DFT results

With optB88-vdW, we obtain for VTaNbIr [F-43m] (on the lattice of TiTaNbIr) a softest optical mode frequency at q = 0 (negative if unstable) of 129.7 cm-1.
Calculations on W4Cu3 [P6/mmm] with PET-MAD-S 1.6 (machine-learned potential) yield a softest optical mode frequency at q = 0 (negative if unstable) of -26.07 cm-1.